Simulation summary

Calculations on a (110)-oriented surface of AuSb [#225] (8.0 Å film) with DFT-PBEsol (remark: doubtful) yield an electronic DOS in a window of about ±0.2 eV centered on the Fermi energy of 0.523 states/eV per atom.
With DFT-r2SCAN, we obtain for a (110)-oriented surface of MoAl [#227] (4.4 Å film) an electronic DOS in a window of about ±0.2 eV centered on the Fermi energy of 1.075 states/eV per atom.
With BEEF-vdW, we obtain for a (10-10)-oriented surface of VMoSi [#189] (23.0 Å film) an electronic DOS in a window of about ±0.2 eV centered on the Fermi energy of 0.630 states/eV per atom.
Calculations on a (100)-oriented surface of Nb3N [#62] (5.5 Å film) with DFT-PBEsol yield an electronic DOS in a window of about ±0.2 eV centered on the Fermi energy of 0.628 states/eV per atom.
With DFT (LDA), we obtain for a (110)-oriented surface of Sc3AuGa2 [#123] (4.8 Å film) (remark: doubtful) an electronic DOS in a window of about ±0.2 eV centered on the Fermi energy of 1.239 states/eV per atom.
With DFT-PBEsol, we obtain for W4Mo [#87] an electronic DOS in a window of about ±0.2 eV centered on the Fermi energy of 0.487 states/eV per atom.
With DFT-PBEsol, we obtain for a (11-20)-oriented surface of Co3Ag2Cu2 [#160] (6.5 Å film) an electronic DOS in a window of about ±0.2 eV centered on the Fermi energy of 0.785 states/eV per atom, a spin polarisation in the vicinity of the Fermi level of -60.81 % and a max. atomic spin moment ms of 1.872 μB.
With DFT-PBEsol, we obtain for a (101)-oriented surface of Ca4SnP [#123] (16.4 Å film) an electronic DOS in a window of about ±0.2 eV centered on the Fermi energy of 0.468 states/eV per atom.
With vdW-DF2, we obtain for the (110) surface of TiTaNbRu3 [P4mm] (6.5 Å film) (remark: doubtful) an electronic DOS in a window of about ±0.2 eV centered on the Fermi energy of 0.890 states/eV per atom.
Calculations on the (110) surface of Ba4MgIn [P4/mmm] (9.0 Å film) with DFT-PBEsol (remark: doubtful) yield an electronic DOS in a window of about ±0.2 eV centered on the Fermi energy of 1.207 states/eV per atom.
Calculations on a (11-20)-oriented surface of SrMgPd2 [#166] (6.8 Å film) with DFT-HSE06 yield an electronic DOS in a window of about ±0.2 eV centered on the Fermi energy of 0.381 states/eV per atom.
Calculations on a (010)-oriented surface of ScFeCo2Sb2 [#31] (8.2 Å film) with DFT (LDA) yield an electronic DOS in a window of about ±0.2 eV centered on the Fermi energy of 0.768 states/eV per atom, a spin polarisation in the vicinity of the Fermi level of 4.46 % and a max. atomic spin moment ms of 2.473 μB.
Calculations on a (110)-oriented surface of V3Ir [#225] (6.3 Å film) with DFT-HSE06 yield an electronic DOS in a window of about ±0.2 eV centered on the Fermi energy of 0.746 states/eV per atom.
With DFT-HSE06, we obtain for a (110)-oriented surface of Ru2GeSi [#225] (6.3 Å film) an electronic DOS in a window of about ±0.2 eV centered on the Fermi energy of 0.400 states/eV per atom.
Calculations on the (010) surface of TiTaMo3 [Fmm2] (6.8 Å film) with DFT-HSE06 (remark: doubtful: the average over energy may be far from the value at the Fermi level itself, and can even change the other way) yield an electronic DOS in a window of about ±0.2 eV centered on the Fermi energy of 0.762 states/eV per atom.
With DFT (LDA), we obtain for a (10-10)-oriented surface of Y3PTe2 [#164] (14.3 Å film) an electronic DOS in a window of about ±0.2 eV centered on the Fermi energy of 0.559 states/eV per atom.
Calculations on a film, in (100) orientation, of V2WSi2 (about 10 Å thick (on the ordered crystal's own axes)) with DFT-PBEsol yield an electronic DOS in a window of about ±0.2 eV centered on the Fermi energy of 0.758 states/eV per atom.
Calculations on a film, in (110) orientation, of MgHfZrAg (about 9 Å thick, with Au for the outermost Ag) with DFT-HSE06 yield an electronic DOS in a window of about ±0.2 eV centered on the Fermi energy of 0.630 states/eV per atom.
With DFT-r2SCAN, we obtain for a (11-20)-oriented surface of Y2Ga2Se [#166] (6.1 Å film) an electronic DOS in a window of about ±0.2 eV centered on the Fermi energy of 0.632 states/eV per atom.
With DFT-r2SCAN, we obtain for a (001)-oriented surface of NiBi2 [#205] (9.7 Å film) an electronic DOS in a window of about ±0.2 eV centered on the Fermi energy of 0.526 states/eV per atom.
Calculations on a (100)-oriented surface of Ag3In [#139] (8.3 Å film) with DFT-PBEsol (remark: doubtful) yield an electronic DOS in a window of about ±0.2 eV centered on the Fermi energy of 0.314 states/eV per atom.
Calculations on a (001)-oriented surface of Pt2Cu [#139] (16.7 Å film) with r²SCAN+SOC yield an electronic DOS in a window of about ±0.2 eV centered on the Fermi energy of 1.140 states/eV per atom.
With DFT-r2SCAN, we obtain for the (11-20) surface of Mo2Ru3Ni [P3m1] (6.8 Å film) an electronic DOS in a window of about ±0.2 eV centered on the Fermi energy of 1.186 states/eV per atom.
With r²SCAN+SOC, we obtain for the (110) surface of Hf2RuZn [P4/mmm] (9.1 Å film) (remark: doubtful) an electronic DOS in a window of about ±0.2 eV centered on the Fermi energy of 0.556 states/eV per atom.
With HSE03+SOC, we obtain for a film, in (110) orientation, of Mg8La (about 14 Å thick ({100} on the underlying cubic axes)) an electronic DOS in a window of about ±0.2 eV centered on the Fermi energy of 0.553 states/eV per atom.
With DFT-r2SCAN, we obtain for ScRhAu2 [#139] an electronic DOS in a window of about ±0.2 eV centered on the Fermi energy of 0.339 states/eV per atom and a mean Fermi speed of 4.192 10⁵ m/s.
Calculations on a (11-20)-oriented surface of La3N2S [#164] (5.7 Å film) with r²SCAN+SOC yield an electronic DOS in a window of about ±0.2 eV centered on the Fermi energy of 0.537 states/eV per atom.
Calculations on TaCo2B4 [#71] with HISS yield an electronic DOS in a window of about ±0.2 eV centered on the Fermi energy of 0.203 states/eV per atom.
With DFT-PBEsol, we obtain for the (100) surface of TlNi3O6 [C2/m] (9.4 Å film) an electronic DOS in a window of about ±0.2 eV centered on the Fermi energy of 0.366 states/eV per atom, a spin polarisation in the vicinity of the Fermi level of -40.34 % and a max. atomic spin moment ms of 0.782 μB.
Calculations on a film, in (001) orientation, of WPd4 (about 8 Å thick) with DFT-PBEsol yield an electronic DOS in a window of about ±0.2 eV centered on the Fermi energy of 0.863 states/eV per atom.
With HISS, we obtain for the (11-20) surface of Sc4Ag2ZnGa [R-3m] (7.1 Å film) an electronic DOS in a window of about ±0.2 eV centered on the Fermi energy of 0.623 states/eV per atom.
With DFT-PBEsol, we obtain for the (001) surface of YZr5Zn6 [Immm] (7.1 Å film) an electronic DOS in a window of about ±0.2 eV centered on the Fermi energy of 1.232 states/eV per atom.